DFT results

| Formula | Space group | Case | Method | Remark | Result |
|---|---|---|---|---|---|
| monoclinic La2C2N4ClF | Pm | - | r2SCAN meta-GGA | doubtful: the cell and its end members may not have kept one structure | excess enthalpy over a mechanical mixture of P21/m LaCN2F and P21/m LaCN2Cl 44.19 meV per atom |
| tetragonal Zr2Sn | P4/nmm | antimony dopant on a tin site, 1 in 8 | HSE06 hybrid DFT | - | density of states within about 0.4 eV of the Fermi energy 0.621 states/eV per atom |